{"formula": "Ti5Ta", "sg": "P-62m", "case": "(10-10) surface, film 4.3 angstroms in thickness", "xc": "r²SCAN-L", "density of states within about 0.2 eV of the Fermi energy [states/eV per atom]": 2.304}
{"formula": "Ti2PtNi2", "sg": "P4/mbm", "case": "(100) surface, film 6.7 angstroms in thickness", "xc": "DFT (PBEsol)", "density of states within about 0.2 eV of the Fermi energy [states/eV per atom]": 0.864}
{"formula": "NiNbO4", "sg": "C2/m", "case": "(001) surface, 12.2 Å film", "xc": "optPBE-vdW", "density of states within about 0.2 eV of the Fermi energy [states/eV per atom]": 0.149, "spin polarization near EF [%]": 27.53, "maximum site-projected spin moment [μB]": 0.958}
{"formula": "Ti3Ru", "sg": "Cmcm", "case": "(010) surface, film 13.3 angstroms in thickness", "xc": "HSE12s", "density of states within about 0.2 eV of the Fermi energy [states/eV per atom]": 0.679}
{"formula": "CoCuIn3", "sg": "P3m1", "case": "(11-20) surface, 8.8 Å film", "xc": "DFT (r2SCAN)", "density of states within about 0.2 eV of the Fermi energy [states/eV per atom]": 0.529}
{"formula": "IrPdGe2", "sg": "Pmn2_1", "case": "(100) surface, film 5.4 angstroms in thickness", "xc": "DFT-LDA", "density of states within about 0.2 eV of the Fermi energy [states/eV per atom]": 0.410}
{"formula": "NbAu2", "sg": "P6/mmm", "xc": "HSEsol+SOC", "density of states within about 0.2 eV of the Fermi energy [states/eV per atom]": 0.232, "⟨vF⟩ [10⁵ m/s]": 7.729}
{"formula": "SrCaAu2Sn2", "sg": "P-3m1", "xc": "HSE12s", "density of states within about 0.2 eV of the Fermi energy [states/eV per atom]": 0.248}
{"formula": "Ti2Ta2Zn", "sg": "Fmmm", "case": "(010) surface, 8.7 Å film", "xc": "r²SCAN+SOC", "density of states within about 0.2 eV of the Fermi energy [states/eV per atom]": 1.245}
{"formula": "Ca5Zn4Ge", "sg": "P4/mmm", "case": "(110) surface, 10.1 Å film", "xc": "hybrid DFT (HSE06)", "density of states within about 0.2 eV of the Fermi energy [states/eV per atom]": 0.547}
{"formula": "PdAg3", "case": "slab cut parallel to the (100) plane, ~12 Å thick ({0001} of the parent hexagonal lattice)", "xc": "DFT (PBEsol)", "density of states within about 0.2 eV of the Fermi energy [states/eV per atom]": 0.274}
{"formula": "YScPd", "sg": "P-62m", "case": "(10-10) surface, film 6.1 angstroms in thickness", "xc": "DFT (r2SCAN)", "density of states within about 0.2 eV of the Fermi energy [states/eV per atom]": 1.573}